Calculated properties

[optB88-vdW//r²SCAN+rVV10] (2×2)-O/Ru(0001) with 1/4 ML of O at hcp sites, reaction HfCp(NMe2)3 → Hf(NMe2)3* + C5H5* (HfCp(NMe2)3 = (cyclopentadienyl)tris(dimethylamido)hafnium), simulation cell cross-section 1.01 nm² (remark: r2SCAN+rVV10 missed its lab check on barriers; from a constrained structure, not a true saddle): transition-state energy (relative to the separated reactants) = -1.49 eV
[r²SCAN+rVV10] pristine (100) surface of TiN, reaction [C4H9S]* + InMe3 → Me* + [C4H9S]InMe2 (InMe3 = trimethylindium) at a full inhibitor layer of butanethiol (bound by BuSH → C4H9S* + ½ H2; 5.6 per nm²), less one molecule per cell,, simulation cell cross-section 1.78 nm² (remark: not checked against measurements; from a constrained structure, not a true saddle; the products lie above the transition state; the reference layer relaxed to a lower form; the top may be a constrained point on the way into the layer): transition-state energy (relative to the separated reactants) = 0.00 eV
[optB88-vdW//r²SCAN+rVV10] bare (110) face of tungsten, reaction TaCl5 → TaCl4* + Cl* at a full inhibitor layer of butanethiol (bound by BuSH → C4H9S* + ½ H2; 6.1 per nm²), less one molecule per cell,, simulation cell cross-section 1.48 nm² (remark: not checked against measurements; the inhibitors move aside, over an unknown barrier; the reference layer relaxed to a lower form; the top may be a constrained point on the way into the layer): transition-state energy (relative to the separated reactants) = 0.63 eV, shift of the transition-state energy by the inhibitor (inhibited less uninhibited surface, each at its best site) = 4.46 eV
[HSE06-D3(BJ)//r²SCAN+rVV10] a-SiO₂ (4.1 OH/nm²), reaction [C6H5O]* + MoO2Cl2 → Cl* + [C6H5O]MoO2Cl at a full inhibitor layer of phenol (bound by phenol + OH* → C6H5O* + H2O; 4.1 per nm²), less one molecule per cell,, simulation cell cross-section 1.45 nm² (remark: not checked against measurements; one patch of a glass that a learned potential made; the slab has a lower form): transition-state energy (relative to the separated reactants) = 1.31 eV, activation barrier (from the adsorbed state) = 1.97 eV, reaction energy (from the separated reactants to the adsorbed products) = 0.24 eV, reaction energy (from the separated reactants to the separated products) = 0.84 eV
[r²SCAN+rVV10] a-HfO₂ (6.7 OH/nm²), reaction O-H* + Hf(NMe2)4 → O-Hf(NMe2)3* + HNMe2 (Hf(NMe2)4 = tetrakis(dimethylamido)hafnium) at a full inhibitor layer of FC6H4NH2 (bound by FC6H4NH2 + OH* → C6H5NF* + H2O; 3.3 per nm²), less one molecule per cell,, simulation cell cross-section 1.19 nm² (remark: not checked against measurements; one patch of a glass that a learned potential made): transition-state energy (relative to the separated reactants) = -0.50 eV, activation barrier (from the adsorbed state) = 0.68 eV, shift of the transition-state energy by the inhibitor (inhibited less uninhibited surface, each at its best site) = 1.55 eV, reaction energy (from the separated reactants to the adsorbed products) = -1.56 eV, reaction energy (from the separated reactants to the separated products) = -1.38 eV
[rev-vdW-DF2//r²SCAN+rVV10] bare (100) face of copper, reaction Ru(EtCp)2 → C14H17Ru* + H* (by C-H scission; Ru(EtCp)2 = bis(ethylcyclopentadienyl)ruthenium) at a full inhibitor layer of butanethiol (bound by BuSH → C4H9S* + ½ H2; 5.9 per nm²), simulation cell cross-section 1.01 nm² (remark: not checked against measurements; a surface atom is drawn up, over an unknown barrier; from a constrained structure, not a true saddle; its electronic state is in doubt): transition-state energy (relative to the separated reactants) = 3.81 eV, shift of the transition-state energy by the inhibitor (inhibited less uninhibited surface, each at its best site) = 3.52 eV